Simulation summary

Crystal & Symmetry & Method & Result \\
\hline
PdCoSn & P4/nmm & SOGGA & density of states within about 0.2 eV of the Fermi level 1.178 states/eV per atom; spin polarisation near the Fermi level -71.48 %; largest spin moment on one atom 0.915 μB \\
W₃Co₃Al₂ & R32 & EAM (force field) & bulk modulus 178 GPa \\